Computed values

We ran rev-vdW-DF2 on adsorbed SiHI on Cu(111) and found that its shortest bond from adsorbate Si to surface Cu is 2.31 Å, its shortest bond from adsorbate I to surface Cu is 2.73 Å, its Si-H bond length within the adsorbate is 1.50 Å and its Si-I bond length within the adsorbate is 2.66 Å.